DFT results

r2SCAN meta-GGA gives Ga2 Ir1 La1 Pd1 in P4/nmm, no. 129 a worst-axis resistivity scaling figure of merit ρ_0 × λ of 37.6 ×10⁻¹⁶ Ω m².
r2SCAN+rVV10 gives RbK3Te2 in P-4m2 a mean Rb Bader volume of 32.5 Å3, a mean K Bader volume of 25.9 Å3 and a mean Te Bader volume of 71.3 Å3.
r2SCAN meta-GGA gives Ga2 La1 Mg5 in Immm, no. 71 an interband contribution to ε_2 at 0.5 eV of 45, an interband contribution to ε_2 at 0.75 eV of 30, an interband contribution to ε_2 at 1 eV of 35, an interband contribution to ε_2 at 1.25 eV of 40, an interband contribution to ε_2 at 1.5 eV of 38 and an interband contribution to ε_2 at 2 eV of 25.
r2SCAN meta-GGA predicts that Ba1 Rh2 Sb2 in P4/nmm, no. 129 has a DOS at E_F with SOC of 0.67 per eV per atom.
r2SCAN meta-GGA predicts that Ba4 Pd3 Zn1 in Pmm2, no. 25 has a real part of the dielectric constant at a wavelength of 633 nm of -0.27 and an optical dielectric constant (imaginary part, 633 nm) of 11.
r2SCAN meta-GGA gives Au1 Er1 Sn1 in P6_3mc, no. 186 a mean imaginary dielectric constant ε₂ due to interband transitions at wavelengths of 800 to 2500 nm of 11.
r2SCAN+rVV10 predicts that SrBi2Te4 in Cmcm has a hole mass parallel to the c-axis of 0.36 m₀, a b-axis hole mass m_h,b of 0.78 m₀ and a m_h* along a of 1.0 m₀.
r2SCAN+rVV10 predicts that Cl5 Cs1 La1 Li1 in C2/c, no. 15 has a 5p orbital population per Cs atom (occupied states) of 6.0, a barycentre of the filled part of the Cs 5p band referenced to the valence band edge E_v of -5.46 eV, a 5d orbital population per La atom (occupied states) of 1.5, a 4f orbital population per La atom (occupied states) of 0.2, a barycentre of the filled part of the La 4f band referenced to the valence band edge E_v of -0.62 eV and a 3p orbital population per Cl atom (occupied states) of 5.6.
r2SCAN meta-GGA gives In3 Ru1 Si2 Y3 in P-62m, no. 189 a mean Bader effective charge Q_B of Y of 1.63 e, a mean Bader effective charge Q_B of Ru of -1.38 e, a mean Bader effective charge Q_B of In of -0.10 e and a mean Bader effective charge Q_B of Si of -1.61 e.
r2SCAN+rVV10 gives Ag5 Ba1 Se4 in Immm, no. 71 an electric field gradient V_zz at Ba of -3.47 ×10²¹ V/m², an EFG asymmetry parameter η at the Ba site of 0.59, a magnitude of the Ba quadrupole coupling constant of 19.8 MHz and a frequency of the uppermost Ba NQR line of 10.5 MHz.
r2SCAN meta-GGA predicts that palladium diantimonide (PdSb2) in Pnnm, no. 58 has a G of 34.8 GPa, an E of 92.8 GPa, a Poisson's ratio of 0.33, a ρ of 8.10 g cm⁻³, a hydrostatic bulk modulus of 93.0 GPa and an A_U of 1.4. As measured, PdSb2 (pyrite, Pa-3) has a density of 8.625 g/cm³ (298 K).
r2SCAN+SOC gives C13H16O4S in P2_1, no. 4 a hole-band spin splitting of 0.00 meV and an energy separation of the spin-split conduction bands of 0.00 meV.
HSE06 hybrid DFT predicts that Ca1 Cl5 Cs1 Tl2 in Immm, no. 71 has a theoretical bandgap of 4.98 eV.
r2SCAN meta-GGA gives Ir1 Ni1 Y2 in Amm2, no. 38 a G of 34.2 GPa, an E of 91.8 GPa, a Poisson's ratio of 0.34, a ρ of 8.54 g cm⁻³, a hydrostatic bulk modulus of 96.1 GPa and an A_U of 0.52.
r2SCAN meta-GGA gives Ag1 Cr1 S4 Zr1 in P2/m, no. 10 a spacing between the uppermost valence band and the next one of like spin of 0.00 eV.
r2SCAN meta-GGA predicts that B2 Ir1 N2 Rh1 Y2 in P-4m2, no. 115 has a worst-axis resistivity scaling figure of merit ρ_0 × λ of 38.2 ×10⁻¹⁶ Ω m².